Compound  Symmetry  System  Functional  Remark  Result
cubic CsRbTiCl6  No. 216  -  PBE  -  lowest optical phonon at the zone centre (negative if imaginary) 34.44 cm⁻¹; mean electronic relative permittivity 3.014; long-wavelength refractive index (mean over directions) 1.736; birefringence (extraordinary less ordinary index) 0.000
NbMo  Cmmm  -1% biaxial strain in the (001) plane  LDA  -  lowest optical phonon at the zone centre (negative if imaginary) 193.4 cm⁻¹
Ge2As2Te5  P-3m1  +2.4% biaxial strain in the (0001) plane, other dimensions held  rVV10  -  lowest optical phonon at the zone centre (negative if imaginary) -91.18 cm⁻¹
FeScO3  R32  -  MACE-MPA-0 (machine-learned potential)  not the ground state  lowest optical phonon at the zone centre (negative if imaginary) 129.3 cm⁻¹
tetragonal BaCaF4  No. 123  at the lattice parameters of BaSrF4  PBE  -  lowest optical phonon at the zone centre (negative if imaginary) 42.81 cm⁻¹; mean electronic relative permittivity 2.259; long-wavelength refractive index (mean over directions) 1.503; birefringence (extraordinary less ordinary index) 0.002
Ta3W3N4  P4mm  -  PBEsol  -  lowest optical phonon at the zone centre (negative if imaginary) 74.32 cm⁻¹
Ga2PAs  P-4m2  -0.5% biaxial strain in the (100) plane  r2SCAN  -  lowest optical phonon at the zone centre (negative if imaginary) 75.01 cm⁻¹; mean electronic relative permittivity 10.28; long-wavelength refractive index (mean over directions) 3.206
BiSbS3  -  sheet, +2.4% biaxial strain in its plane  LDA  -  lowest optical phonon at the zone centre (negative if imaginary) 50.14 cm⁻¹
tetragonal Ca2TiNbO6  No. 123  -  SevenNet-0 (machine-learned potential)  -  lowest optical phonon at the zone centre (negative if imaginary) -202.5 cm⁻¹
Al2SeS  Pmn21  -  SevenNet-0 (machine-learned potential)  doubtful: it relaxed to a cell whose proportions differ from the given one's by over 8%  lowest optical phonon at the zone centre (negative if imaginary) 48.50 cm⁻¹
orthorhombic CrCoB2  No. 31  -  SevenNet-l3i5 (machine-learned potential)  -  lowest optical phonon at the zone centre (negative if imaginary) 155.0 cm⁻¹
tetragonal Ti2Cd  No. 139  -  MACE-MPA-0 (machine-learned potential)  -  lowest optical phonon at the zone centre (negative if imaginary) 106.2 cm⁻¹
CdCr2S4 thiospinel  -  +1% equibiaxial strain in (001), other strain components zero  PBE  -  lowest optical phonon at the zone centre (negative if imaginary) 89.44 cm⁻¹
trigonal MgHgZn2O4  No. 156  +6.75% [0001]/[1-100] shear strain  PBE  -  lowest optical phonon at the zone centre (negative if imaginary) 34.91 cm⁻¹
Mg3S2Se  P3m1  -  PET-OMAD-S (machine-learned potential)  -  lowest optical phonon at the zone centre (negative if imaginary) 47.38 cm⁻¹
ZnO  -  [1-100] axis strained uniaxially by -0.8%  r2SCAN+D3(BJ)-ATM  -  lowest optical phonon at the zone centre (negative if imaginary) 89.99 cm⁻¹
Al4PAsSb2  P3m1  on the lattice of Ga4PAsSb2  PET-MAD-S 1.6 (machine-learned potential)  -  lowest optical phonon at the zone centre (negative if imaginary) 46.27 cm⁻¹
FeSi-type RuSi  No. 198  -  r2SCAN  -  lowest optical phonon at the zone centre (negative if imaginary) 166.0 cm⁻¹
rhombohedral TiCrCN  No. 160  -  SevenNet-l3i5 (machine-learned potential)  not the ground state  lowest optical phonon at the zone centre (negative if imaginary) 70.84 cm⁻¹
SnSi3  R3m  on the lattice of GeSi3  GFN1-xTB (tight binding)  -  lowest optical phonon at the zone centre (negative if imaginary) 26.51 cm⁻¹
Ba2TiSnO6  Fm-3m  -  PBEsol  -  lowest optical phonon at the zone centre (negative if imaginary) 120.0 cm⁻¹; mean electronic relative permittivity 5.312; long-wavelength refractive index (mean over directions) 2.305; birefringence (extraordinary less ordinary index) 0.000
tetragonal Co2GaAl  No. 123  -  PET-MAD-S 1.6 (machine-learned potential)  -  lowest optical phonon at the zone centre (negative if imaginary) 196.5 cm⁻¹
monoclinic ZrPtS4  No. 10  (100)-plane biaxial strain: +0.8%  PBE+D3(BJ)  -  lowest optical phonon at the zone centre (negative if imaginary) -118.7 cm⁻¹
tetragonal RuPd  No. 123  -  r2SCAN  -  lowest optical phonon at the zone centre (negative if imaginary) 157.7 cm⁻¹
cubic HgSb3  No. 221  at the lattice parameters of HgBi3  LDA  -  lowest optical phonon at the zone centre (negative if imaginary) -66.47 cm⁻¹
NiAl2  P-3m1  +1% biaxial strain in the (0001) plane  r2SCAN  -  lowest optical phonon at the zone centre (negative if imaginary) 175.2 cm⁻¹
rhombohedral ScAlN2  No. 166  [11-20] axis strained uniaxially by +2%  r2SCAN  -  lowest optical phonon at the zone centre (negative if imaginary) 204.9 cm⁻¹
rhombohedral GaAlN2  No. 160  (0001)-plane biaxial strain: +2%  PBE  -  lowest optical phonon at the zone centre (negative if imaginary) 179.9 cm⁻¹
tetragonal Ru2PtCuAl2  No. 123  -  SevenNet-0 (machine-learned potential)  -  lowest optical phonon at the zone centre (negative if imaginary) 73.23 cm⁻¹
orthorhombic Tl2ClI  No. 38  [100] axis strained uniaxially by -3%  MACE-MPA-0 (machine-learned potential)  -  lowest optical phonon at the zone centre (negative if imaginary) -31.99 cm⁻¹
trigonal CdZnO2  No. 156  (0001)-plane biaxial strain: +2%  PET-OMat-S (machine-learned potential)  -  lowest optical phonon at the zone centre (negative if imaginary) 77.86 cm⁻¹
trigonal GaAlNP  No. 156  -  PBE  -  lowest optical phonon at the zone centre (negative if imaginary) 72.52 cm⁻¹